Q: What does RPBE on rescaled rev-vdW-DF2 geometries give for atomic boron incorporated interstitially just below the Si-terminated (111) facet of NiSi2 (B areal density 2.0 nm⁻², energetically preferred site between 2.58 and 5.16 Å deep) (remark: the same calculation in rev-vdW-DF2 missed its lab check on pure metals)?
A: The absorption energy (B taken from gaseous BH3 minus 3/2 H2, negative if exothermic) is 2.19 eV and the energy relative to B on the surface is 1.12 eV.